* gas-phase conversion of In(CH<sub>3</sub>O)(CH<sub>3</sub>)<sub>2</sub> to In(CH<sub>3</sub>O)<sub>2</sub>(CH<sub>3</sub>) via protonolysis by CH<sub>3</sub>OH with release of CH<sub>4</sub>: r2SCAN-D4//ωB97X-D3(BJ) (remark: the same calculation in ωB97M-V missed its lab check on activation energies) activation enthalpy at 298 K relative to the separated reactants on the singlet surface 34.3 kJ/mol
* anatase TiO2 (I41/amd) with Sn on 3.12% of the Ti sites (9.1×10²⁰ cm⁻³), periodic array of neutral dopants, at the undoped r2SCAN lattice, site symmetry -42m: r2SCAN (remark: not checked against measurements) mean nearest-neighbour distance of tin 2.026 Å, shortest nearest-neighbour bond length at the tin atom 2.009 Å, largest first-shell Sn–neighbor separation 2.061 Å, off-centre displacement of tin 0.00 Å, mean undoped-host bond length at the substitution site 1.951 Å
* amorphous gallium zinc oxide with an atomic Ga:Zn ratio of 1:2, O atom (bonded to 1 Ga and 2 Zn; 3.47 Å from the defect) at interstitial H (charge -1; as H on metal; nearest metals Zn at 1.6 Å, Zn at 1.7 Å, Ga at 2.5 Å, Zn at 2.9 Å and Zn at 2.9 Å): LAK on r2SCAN geometries (remark: such values missed their lab check; a learned potential made the glass; usually not the lowest form at this charge; includes a lasting rearrangement of the glass) nuclear quadrupole coupling constant C_Q of ¹⁷O 4.42 MHz
* an O vacancy holding one H in amorphous Sn-Zn oxide (Sn:Zn = 1:2), mean over sites: r2SCAN (remark: a learned potential made the glass; not checked against measurements; leaves out levels buried in the valence band, so may be too shallow; some of its traps are shallow in r2SCAN, and may ionise in a larger cell) occupied Kohn–Sham defect level relative to the CBM, q = -1 -0.36 eV
* polar orthorhombic Hf<sub>0.5</sub>Zr<sub>0.5</sub>O<sub>2</sub> (space group 29) with cation-site Zn at 3.12% and compensating O vacancies on 1.56% of the O sublattice, (111) film at +2% biaxial strain, one quasi-random Zr16Hf15ZnO63 cell, uniform polarization reversal with the polar and spacer layers swapping roles: r2SCAN (remark: not checked against measurements) energy difference between the reversed and initial states at fixed dopant positions 9.7 meV per formula unit, switched charge density along c divided by two (P<sub>s</sub>) 42.1 μC cm⁻²
* amorphous indium gallium oxide with an atomic In:Ga ratio of 1:2, O atom (bonded to 1 In and 2 Ga; 3.33 Å from the defect) at an O vacancy holding one H (charge +1; as H on metal; the missing O was bonded to 1 In and 2 Ga; nearest metals Ga at 1.9 Å, In at 2.3 Å, Ga at 2.5 Å, Ga at 2.8 Å and Ga at 3.5 Å): LAK on r2SCAN geometries (remark: such values missed their lab check; a learned potential made the glass; the sign means little, as η is near 1) nuclear quadrupole coupling constant C_Q of ¹⁷O -1.96 MHz
* Si-Si bond cleavage in SiH(OH)<sub>2</sub>-SiH<sub>3</sub> (a cluster model of silicon) by NH<sub>2</sub>O⁻ in aqueous solution, 3 further explicit waters, etchant at 1 mol/L, associative path: r2SCAN-D4/SMD//B3LYP-D4 (remark: this method missed its lab check; the change with temperature is unreliable) log10 of the per-bond transition state theory rate in s⁻¹ at 80 °C in 1 M etchant 6.7
* tetragonal BaTiO<sub>3</sub>(001) thin film (space group P4mm) with platinum (001) top and bottom electrodes shorted together, 17 cation planes thick, ending in TiO2, fcc Pt strained to fit the film, abrupt single-domain model, with Nb in place of all the outermost cations at its top interface, polarized toward the top interface, reached by spontaneous reversal from the opposite polarity: TASK on r2SCAN+rVV10 geometries (remark: not checked against measurements; carriers spilled into the film in r2SCAN+rVV10, so barriers and fields reflect a pinned band edge, not the interface in the reference capacitor) shift of the top interface's electron barrier from the stoichiometric interface's (with the stoichiometric capacitor polarized the opposite way) 0.44 eV
* interstitial H in amorphous In-Ti oxide (In:Ti = 5:1), mean over samples, Fermi level at the conduction band minimum, against ½H2: HSE06 (remark: a learned potential made the glass; not checked against measurements; single trapped electrons weren't searched, and may be lower in hybrids) site-minimum formation energy, charge +1 -1.11 eV, most-stable-site formation energy (charge -1, only hydridic H counted at -1) 0.68 eV
* GaAl7N8 in Cm, interstitial Mn, an ordered alloy, in the growth that favours it most, with chemical potentials relative to the elements of -0.39 eV for Mn: r2SCAN with HSE06 band edges (remark: a lower state may be missing; not checked against measurements) defect formation energy of the +2 charge state for E<sub>F</sub> at the valence band edge 1.09 eV, defect formation energy of the +1 charge state for E<sub>F</sub> at the valence band edge 3.62 eV, defect formation energy of the 0 charge state for E<sub>F</sub> at the valence band edge 7.64 eV, defect formation energy of the -1 charge state for E<sub>F</sub> at the valence band edge 12.60 eV, defect formation energy of the -2 charge state for E<sub>F</sub> at the valence band edge 17.73 eV, midgap formation energy 6.23 eV
* antimony telluride, tellurium recoil atom, tetradymite structure, bonded to 6 Sb, 140-atom cell at 0 K, at r2SCAN+rVV10's lattice, kicked about 3° off the line of one of its bonds, towards that neighbour, 3° from pointing at a bonded neighbour, 132° from the c axis, on a line that passes 0.2 Å from the Sb atom 3.2 Å ahead, one trajectory after a recoil of 9.09 eV: r2SCAN molecular dynamics kinetic energy of the primary knock-on atom at 8.04 fs 8.89 eV, kinetic energy of the primary knock-on atom at 11.11 fs 8.69 eV, kinetic energy of the primary knock-on atom at 17.37 fs 7.93 eV, kinetic energy of the primary knock-on atom at 24.02 fs 6.37 eV, kinetic energy of the primary knock-on atom at 36.49 fs 1.88 eV, kinetic energy of the primary knock-on atom at 51.8 fs 0.04 eV
* H<sub>3</sub>PO<sub>4</sub>-assisted aqueous hydrolysis of the Si-O bond in SiF<sub>2</sub>-O of the strained-SiO<sub>2</sub> ring model SiF<sub>2</sub>O(SiH<sub>2</sub>O), 3 further explicit waters, etchant at 1 mol/L, associative path: LC-ωPBE-D3(BJ)/SMD//B3LYP-D4 (remark: this method missed its lab check; in ωB97M-V/SMD it lies below a neighboring minimum, so is no barrier from that side) ΔG<sub>TS2</sub> (Si-O breaking + 2 H transfers, T = 25 °C, relative to the free reactants) -36.0 kJ/mol
* cubic gallium arsenide in #216, brittle cleavage on a (110) plane containing an interstitial hydrogen layer, 4.4 H per nm² or 1 per primitive cell of the plane, neutral cell, cut between atomic planes 2.00 Å apart, with Ga and As outermost on both sides: r2SCAN+rVV10 on r2SCAN geometries (remark: not checked against measurements; the guests' form in the crystal is probably only metastable) change in relaxed ideal work of fracture per H atom (energy at the new surface minus that in the bulk, negative if embrittling) -1.26 eV, relative change in relaxed cleavage energy compared with the pristine crystal -52.1 %, Griffith work of fracture after relaxation (both fracture surfaces together) 0.815 J/m²
* non-crystalline In–Ga–Zn oxide with [In]:[Ga]:[Zn] = 3:1:1, O atom (bonded to 1 In, 1 Ga and 1 Zn; 3.45 Å from the defect) at interstitial H (charge -1; as H on metal; nearest metals Zn at 1.6 Å, In at 2.0 Å, In at 2.7 Å, Ga at 3.1 Å and In at 3.4 Å): r2SCAN (remark: not checked against measurements; a learned potential made the glass; usually not the lowest form at this charge; without the cell's charged background, about 0.2 eV higher per unit of positive charge; with the core hole its sign may differ) O 1s binding energy shift in the initial-state approximation, relative to the O mean in the pristine film -0.20 eV, defect-induced initial-state shift in the O 1s binding energy of the same atom -0.03 eV
* hydroxylated monoclinic-phase ZrO<sub>2</sub>(-111) at 4.5 bridging OH per nm², reaction O-Ti(NMe2)3* + H2O → O-Ti(NMe2)2(OH)* + HNMe2 (co-reactant's ligand exchange; following O-H* + Ti(NMe2)4 → O-Ti(NMe2)3* + HNMe2; the grafted Ti is bonded to two O of the surface), 1.33 nm² cell: transition-state theory on RPBE//r2SCAN+rVV10 (remark: r2SCAN+rVV10 missed its lab check on barriers; a higher saddle may lie on the way; a lower path may exist; the barrier may be largely the molecule's release from another site) base-10 logarithm of the forward reaction rate constant (s⁻¹) from the adsorbed complex at 400 °C 3.2
* bare CoSi2(111), ending in a Si-Co-Si trilayer, ordered monolayer of the thiol C4H10S (R-SH → RS* + ½ H2, R = butyl), 4.1 molecules per nm², 2 per cell: rev-vdW-DF2 (remark: this kind of calculation missed its lab check; such tilts were far too large) average tail tilt angle from the surface normal 30.5 degrees
* amorphous In-Ga-Zn oxide (In:Ga:Zn = 2:3:1), Ga atom (bonded to 5 O; 3.65 Å from the defect) at interstitial H (charge +1; as a hydroxyl; nearest metals Ga at 2.5 Å, Zn at 2.6 Å, Zn at 2.8 Å, In at 2.9 Å and In at 2.9 Å): r2SCAN (remark: not checked against measurements; a learned potential made the glass; without the cell's charged background, about 0.2 eV higher per unit of positive charge; with the core hole its sign may differ) Ga 1s binding energy shift in the initial-state approximation, relative to the Ga mean in the pristine film 0.24 eV, defect-induced initial-state shift in the Ga 1s binding energy of the same atom 0.12 eV
* clean TiN(100) surface, surface Ti atom (bonded to 5 N, and to C of the adsorbate; 0.2 Å above the adsorbate-free surface's top heavy atom) beside the adsorbed product of the step InMe3 → InMe2* + Me*, coverage 0.86 per nm²: r2SCAN ΔSCF on r2SCAN+rVV10 geometries (remark: its lab check passed, but had no case like this; its calibration, in a metal, may not carry over; the product may have lower forms) Ti 2p3/2 binding energy (referenced to the Fermi level, calibrated to one measured line) 455.16 eV
* tetragonal Ru<sub>2</sub>Al<sub>3</sub> in #139, In diffusion by exchange with a vacancy, on Ru's site, paired with a vacancy of Ru: r2SCAN Bader charge of In in the lowest-energy configuration -0.83 e, m_In, lowest-energy state 0 μB, relaxation volume in the lowest-energy state 8.7 Å3, d<sub>min</sub>(In-Al) in the lowest-energy configuration 2.71 Å, d<sub>min</sub>(In-Ru) in the lowest-energy configuration 2.80 Å
* Bi adatom on bare AlN(10-10): PBEsol (remark: the same calculation in r2SCAN+rVV10 missed its lab check on metal adatoms) adatom adsorption energy E<sub>ads</sub> (gas-phase atom as zero, negative if bound) -2.199 eV
* gas-phase conversion of SiHCl<sub>3</sub> to SiCl<sub>3</sub>OCH<sub>2</sub>CH<sub>3</sub> via protonolysis by CH<sub>3</sub>CH<sub>2</sub>OH with release of H<sub>2</sub>: ωB97X-D3(BJ) S(TS) − S(separated reactants) at 298 K and 1 bar on the singlet spin surface -170.8 J/(mol K), ZPVE term in the enthalpy barrier for the singlet channel with respect to infinitely separated reactants -5.6 kJ/mol
* α-In<sub>2</sub>Se<sub>3</sub>-type monolayer of Al<sub>2</sub>S<sub>2</sub>Se (S-Al-S-Al-Se from the bottom), the polar form is the one with its fourfold metal below, uniform polarization reversal at fixed lattice, starting with the fourfold metal below and sixfold above, s is the path length over all atoms: r2SCAN+rVV10 (remark: not checked against measurements) height of the central anion above the average metal height at s = 2.36 Å -0.02 Å, height of the central anion above the average metal height at s = 2.72 Å -0.11 Å, height of the central anion above the average metal height at s = 3.07 Å -0.19 Å, height of the central anion above the average metal height at s = 3.43 Å -0.25 Å, height of the central anion above the average metal height at s = 3.77 Å -0.29 Å, height of the central anion above the average metal height at s = 4.1 Å -0.32 Å
* WN in Pm-3m, Rh on N's site: optB86b-vdW on r2SCAN geometries (remark: not checked against measurements) solution energy of Rh relative to bulk Rh and N<sub>2</sub> 3.80 eV
* α-cristobalite SiO2(101) with 4.9 F per nm² and adsorbed Mo(CO)6, adsorbed as the whole molecule, 0.61 per square nanometre: CCSD(T)-corrected RPA+rSE//r2SCAN+rVV10 (remark: not checked against measurements; the cluster correction is less sure than usual) ΔE<sub>ads</sub> (negative means binding) -0.45 eV